Simulation summary

InGaZnO4 with an amorphous structure, O atom (bonded to 2 In and 1 Zn; 3.53 Å from the defect) at an O vacancy holding one H (charge +1; as H on metal; the missing O was bonded to 2 Ga and 1 Zn; nearest metals Ga at 1.8 Å, Zn at 2.0 Å, Ga at 2.8 Å, Zn at 3.2 Å and In at 3.3 Å) by DFT-r2SCAN (remark: not checked against measurements; a learned potential made the glass; without the cell's charged background, about 0.2 eV higher per unit of positive charge; with the core hole its sign may differ) => initial-state O 1s binding-energy shift (relative to its element's mean in the defect-free film) -0.22 eV, initial-state O 1s binding-energy shift (relative to the same atom without the defect) 0.01 eV
amorphous indium gallium zinc oxide with an atomic ratio of In:Ga:Zn = 3:1:1, O atom (bonded to 2 Ga and 1 Zn; 3.98 Å from the defect) at interstitial H (charge +1; as a hydroxyl; nearest metals In at 2.4 Å, In at 2.5 Å, In at 2.6 Å, Ga at 3.1 Å and In at 3.1 Å) by DFT-r2SCAN (remark: not checked against measurements; a learned potential made the glass; without the cell's charged background, about 0.2 eV higher per unit of positive charge; with the core hole its sign may differ) => initial-state O 1s binding-energy shift (relative to its element's mean in the defect-free film) 0.34 eV, initial-state O 1s binding-energy shift (relative to the same atom without the defect) 0.02 eV
amorphous indium gallium zinc oxide with an atomic ratio of In:Ga:Zn = 3:1:2, O atom (bonded to 3 In and 1 Zn; 3.57 Å from the defect) at interstitial H (charge -1; as a hydroxyl; nearest metals Zn at 2.2 Å, In at 2.4 Å, In at 2.6 Å, In at 2.7 Å and Ga at 3.0 Å) by DFT-r2SCAN (remark: not checked against measurements; a learned potential made the glass; metals trap two of the electrons, and in HSE06 such forms are almost never as stable as charge +1; without the cell's charged background, about 0.2 eV higher per unit of positive charge; with the core hole its sign may differ) => initial-state O 1s binding-energy shift (relative to its element's mean in the defect-free film) 0.20 eV, initial-state O 1s binding-energy shift (relative to the same atom without the defect) 0.06 eV
amorphous In-Ga oxide (In:Ga = 3:1), O atom (bonded to 3 In; 3.35 Å from the defect) at an O vacancy holding one H (charge -1; as H on metal; the missing O was bonded to 3 In and 1 Ga; nearest metals Ga at 1.6 Å, In at 2.3 Å, In at 2.6 Å, In at 3.0 Å and In at 3.6 Å) by DFT-r2SCAN (remark: not checked against measurements; a learned potential made the glass; it may ionize in a larger cell; metals trap two of the electrons, and in HSE06 such forms are almost never as stable as charge +1; without the cell's charged background, about 0.2 eV higher per unit of positive charge; with the core hole its sign may differ) => initial-state O 1s binding-energy shift (relative to its element's mean in the defect-free film) -0.21 eV, initial-state O 1s binding-energy shift (relative to the same atom without the defect) -0.09 eV
amorphous In-Ga-Zn oxide (In:Ga:Zn = 1:1:4), O atom (bonded to 1 Ga and 2 Zn; 3.63 Å from the defect) at interstitial H (charge -1; as a hydroxyl; nearest metals Zn at 2.5 Å, Zn at 2.6 Å, In at 2.7 Å, In at 2.8 Å and Zn at 2.9 Å) by DFT-r2SCAN (remark: not checked against measurements; a learned potential made the glass; it may ionize in a larger cell; metals trap two of the electrons, and in HSE06 such forms are almost never as stable as charge +1; without the cell's charged background, about 0.2 eV higher per unit of positive charge; with the core hole its sign may differ) => initial-state O 1s binding-energy shift (relative to its element's mean in the defect-free film) -0.17 eV, initial-state O 1s binding-energy shift (relative to the same atom without the defect) 0.03 eV
amorphous indium gallium zinc oxide with an atomic ratio of In:Ga:Zn = 10:1:1, O atom (bonded to 3 In and 1 Ga; 2.83 Å from the defect) (the lower in shift of 2 such) at an O vacancy holding one H (charge +1; as H on metal; the missing O was bonded to 4 In; nearest metals In at 2.0 Å, In at 2.3 Å, In at 2.6 Å, In at 2.7 Å and Ga at 3.4 Å) by DFT-r2SCAN (remark: not checked against measurements; a learned potential made the glass; without the cell's charged background, about 0.2 eV higher per unit of positive charge; with the core hole its sign may differ) => initial-state O 1s binding-energy shift (relative to its element's mean in the defect-free film) -0.07 eV, initial-state O 1s binding-energy shift (relative to the same atom without the defect) 0.32 eV
amorphous indium gallium zinc oxide with an atomic ratio of In:Ga:Zn = 2:1:1, O atom (bonded to 2 In, 1 Ga and 1 Zn; 3.71 Å from the defect) at interstitial H (charge -1; as H on metal; nearest metals In at 1.9 Å, In at 1.9 Å, In at 2.9 Å, Zn at 3.3 Å and Ga at 3.4 Å) by DFT-r2SCAN (remark: not checked against measurements; a learned potential made the glass; usually not the lowest form at this charge; without the cell's charged background, about 0.2 eV higher per unit of positive charge; with the core hole its sign may differ) => initial-state O 1s binding-energy shift (relative to its element's mean in the defect-free film) -0.37 eV, initial-state O 1s binding-energy shift (relative to the same atom without the defect) 0.09 eV
amorphous indium gallium zinc oxide with an atomic ratio of In:Ga:Zn = 1:2:1, O atom (bonded to 2 Ga and 1 Zn; 3.64 Å from the defect) at interstitial H (charge -1; as H on metal; nearest metals Zn at 1.5 Å, Ga at 2.1 Å, In at 3.3 Å, Zn at 3.4 Å and Ga at 3.5 Å) by DFT-r2SCAN (remark: not checked against measurements; a learned potential made the glass; usually not the lowest form at this charge; includes a lasting rearrangement of the glass; without the cell's charged background, about 0.2 eV higher per unit of positive charge; with the core hole its sign may differ) => initial-state O 1s binding-energy shift (relative to its element's mean in the defect-free film) 0.31 eV, initial-state O 1s binding-energy shift (relative to the same atom without the defect) 0.09 eV
amorphous indium gallium zinc oxide with an atomic ratio of In:Ga:Zn = 4:2:3, O atom (bonded to 1 In, 1 Ga and 2 Zn; 3.48 Å from the defect) at interstitial H (charge -1; as a hydroxyl; nearest metals Zn at 2.5 Å, In at 2.7 Å, In at 2.7 Å, In at 2.9 Å and Ga at 3.1 Å) by DFT-r2SCAN (remark: not checked against measurements; a learned potential made the glass; it may ionize in a larger cell; metals trap two of the electrons, and in HSE06 such forms are almost never as stable as charge +1; without the cell's charged background, about 0.2 eV higher per unit of positive charge; with the core hole its sign may differ) => initial-state O 1s binding-energy shift (relative to its element's mean in the defect-free film) 0.66 eV, initial-state O 1s binding-energy shift (relative to the same atom without the defect) -0.17 eV